{"formula": "Ge1 Lu1 Pd2", "sg": "Pnma, No. 62", "case": "r2SCAN-optimized geometry, lattice parameters a > b > c", "xc": "PBEsol", "ballistic conductance per area (across the (111) plane) [×10¹⁵ S/m²]": 0.230}
{"formula": "pyrochlore bismuth iridate", "case": "r2SCAN-relaxed structure", "xc": "r²SCAN + spin-orbit coupling", "ballistic conductance per area (across the (001) plane) [×10¹⁵ S/m²]": 0.215, "ballistic conductance per area (across the (110) plane) [×10¹⁵ S/m²]": 0.229, "ballistic conductance per area (across the (111) plane) [×10¹⁵ S/m²]": 0.236}
{"formula": "Ag1 Hf2", "sg": "I4/mmm, No. 139", "case": "r2SCAN-relaxed structure", "xc": "HSE06", "ballistic conductance per area (across the (001) plane) [×10¹⁵ S/m²]": 0.285, "ballistic conductance per area (across the (100) plane) [×10¹⁵ S/m²]": 0.370, "ballistic conductance per area (across the (110) plane) [×10¹⁵ S/m²]": 0.384, "ballistic conductance per area (across the (101) plane) [×10¹⁵ S/m²]": 0.363, "ballistic conductance per area (across the (111) plane) [×10¹⁵ S/m²]": 0.381}
{"formula": "BaPtAs2", "sg": "Cmcm", "case": "r2SCAN structure, axes c < a < b", "xc": "r²SCAN + spin-orbit coupling", "ballistic conductance per area (across the (001) plane) [×10¹⁵ S/m²]": 0.363, "ballistic conductance per area (across the (100) plane) [×10¹⁵ S/m²]": 0.336, "ballistic conductance per area (across the (010) plane) [×10¹⁵ S/m²]": 0.165, "ballistic conductance per area (across the (110) plane) [×10¹⁵ S/m²]": 0.328, "ballistic conductance per area (across the (101) plane) [×10¹⁵ S/m²]": 0.373, "ballistic conductance per area (across the (011) plane) [×10¹⁵ S/m²]": 0.355}